- LaOsGeSi (P21/m): r²SCAN lightness (L*) 72, a* value -1, color parameter b* 0.00, C*ab 1